Crystal & System & Theory & Largest harmonic vibrational wave number ν̃ [cm-1] \\
\hline
In(C₅H₅N)(H₂O)₅³⁺ (aq) & octahedral, singlet, ligand bound by 1 ring N; ligand, in any protonation state: pyridine & B3LYP-D4/C-PCM with no outer waters & 3795 \\